Calculated properties

## zinc-blende InP [F-43m], Sn on In's site next to a vacancy of P, in its lowest form at each charge
DD-r²SCAN results
lowest diagonal component of the elastic dipole tensor in its principal axes, for charge state +2 and a Fermi level at the valence band edge (positive if it swells the crystal): 2.7 eV
second-largest principal value of the elastic dipole tensor P<sub>ij</sub> at q = +2 with the Fermi level at the valence band edge (positive sign for expansion): 3.0 eV
largest eigenvalue of the defect force-dipole tensor at charge +2, with the Fermi level at the valence band edge (positive when the defect expands the lattice): 3.0 eV

## atomic F on the Si-terminated tetragonal MoSi<sub>2</sub>(112) surface, adsorbate density 9.7 F nm⁻² (8/cell), lowest-energy position of the weakest-bound atom, remaining adsorbates on the surface
rev-vdW-DF2 results
lowest of the three vibrational frequencies of F (host atoms fixed): 111 cm^-1
middle of the three vibrational frequencies of F (host atoms fixed): 208 cm^-1
ν<sub>max</sub>(F) (highest of 3 modes, fixed host): 662 cm^-1

## clean m-HfO<sub>2</sub>(001), F atom (bonded to Xe, and to Hf of the surface) of intact adsorbed XeF2, at a coverage of 0.95/nm²
r²SCAN+rVV10 results
remark: the surface is metastable, as it has a lower form; at best metastable, as a reacted form is lower
d_F-Xe: 2.11 Å
length of the F-Hf bond to the substrate: 2.22 Å
vertical offset Δz from the highest non-H atom of the pre-adsorption surface: 1.2 Å

## InGaZnO<sub>4</sub> in a low-density amorphous state at 5.24 g/cm³, O atom (neighbours Ga at 1.83 Å (which has 5 O), Zn at 1.92 Å (4 O), In at 2.08 Å (3 O); 4.94 Å from the defect) at an O vacancy holding one H (charge 0; as H on metal; the missing O was bonded to 2 Ga and 1 Zn; nearest metals Zn at 1.8 Å, Ga at 2.0 Å, Ga at 2.8 Å, Ga at 3.7 Å and Ga at 4.0 Å)
HSE06 on r²SCAN geometries results
remark: not checked against measurements; a learned potential made the glass; this form is never the stable one in HSE06
¹⁷O isotropic hfcc: -76.0 MHz
¹⁷O HFC tensor principal value of least magnitude: -62.0 MHz
oxygen-17 principal hyperfine parameter A of intermediate magnitude: -63.0 MHz
largest-magnitude principal value of the ¹⁷O hyperfine tensor: -102 MHz

## cubic CaO [#225], mode I cleavage on (100), cleavage across an interplanar gap of 2.40 Å, exposing Ca and O atoms on each side
r2SCAN results
rigid-body separation energy E<sub>sep</sub> at a crack opening of 0.15 Å: 0.072 J/m2
rigid-body separation energy E<sub>sep</sub> at a crack opening of 0.3 Å: 0.229 J/m2
rigid-body separation energy E<sub>sep</sub> at a crack opening of 0.45 Å: 0.415 J/m2
rigid-body separation energy E<sub>sep</sub> at a crack opening of 0.6 Å: 0.599 J/m2
rigid-body separation energy E<sub>sep</sub> at a crack opening of 0.8 Å: 0.820 J/m2
rigid-body separation energy E<sub>sep</sub> at a crack opening of 1.05 Å: 1.043 J/m2

## a-InGaZnO (In:Ga:Zn = 3:1:1), In atom (with a share of the trapped electrons; neighbours O at 2.06, 2.14 and 2.15 Å; nearest metal In at 2.80 Å; 5.17 Å from the defect) at interstitial H (charge -1; as a hydroxyl; nearest metals Zn at 2.3 Å, In at 2.4 Å, In at 2.5 Å, In at 3.0 Å and In at 3.2 Å)
HSE06 on r²SCAN geometries results
remark: such values missed their lab check, which had only other elements; a learned potential made the glass; it may ionize in a larger cell; metals trap two of the electrons, and in HSE06 such forms are almost never as stable as charge +1; the sign means little, as η is near 1
nuclear quadrupole interaction constant C_Q(¹¹⁵In): -309 MHz
quadrupolar asymmetry parameter η<sub>Q</sub>: 0.95

## gaseous tBuCHO, name: 2,2-dimethylpropanal
G0W0@ωB97X-D3(BJ)//ωB97X-D3(BJ) results
remark: not checked against measurements
IE of occupied level 12, numbered from the top with degenerate levels merged: 21.1 eV
IE of occupied level 13, numbered from the top with degenerate levels merged: 22.8 eV
IE of occupied level 14, numbered from the top with degenerate levels merged: 26.2 eV
IE of occupied level 15, numbered from the top with degenerate levels merged: 32.3 eV

## near-interface Si dangling bond backed by three Si, HfSiO<sub>4</sub> on Si(001), 0.6 Å into the Si from interface 1, the upper (001) face of Si against HfSiO4, total charge 0, reaction: among the atoms of Si• + HCl, a step that breaks Cl-H and forms Si-H
RPBE results
remark: one path at one site in one model; a more direct path may be much lower; not checked against measurements
E<sub>a</sub>,fwd: 0.02 eV

## rearranged model of OH-containing a-Ta<sub>2</sub>O<sub>5</sub> with HCl adsorbed at an areal density of 3.1 nm⁻², 1.27 nm² surface cell
r²SCAN+rVV10 results
remark: one patch of a glass that a learned potential made; the starting surface has a lower form
modification-induced vacuum level shift, measured against the potential deep inside the slab: 1.13 eV

## amorphous form of Ga<sub>2</sub>O<sub>3</sub>, O atom (bonded to 3 Ga; 3.00 Å from the defect) at an O vacancy (charge 0; the missing O was bonded to 3 Ga; nearest metals Ga at 1.6 Å, Ga at 1.7 Å, Ga at 1.8 Å, Ga at 3.2 Å and Ga at 3.4 Å)
r2SCAN results
remark: such values missed their lab check; a learned potential made the glass
¹⁷O C_Q: 6.25 MHz
quadrupolar asymmetry parameter η<sub>Q</sub>: 0.30

## 3R-MoS<sub>2</sub>, Li<sub>Mo</sub>, optimal growth conditions for doping, Li at -2.27 eV and Mo at -2.97 eV on a chemical-potential scale where the pure elements are 0
r²SCAN+rVV10 with HSE06 band edges results
remark: an unsure finite-size correction; not checked against measurements
formation energy at the VBM for charge state -3: 6.42 eV

## amorphous indium-gallium oxide (1:5 In:Ga), O atom (bonded to 3 Ga; 2.97 Å from the defect) at an O vacancy holding one H (charge -1; as H on metal; the missing O was bonded to 3 Ga; nearest metals Ga at 1.6 Å, Ga at 1.8 Å, Ga at 2.5 Å, Ga at 3.4 Å and Ga at 3.6 Å)
LAK on r²SCAN geometries results
remark: such values missed their lab check; a learned potential made the glass; metals trap two of the electrons, and in HSE06 such forms are almost never as stable as charge +1
¹⁷O C_Q: 4.53 MHz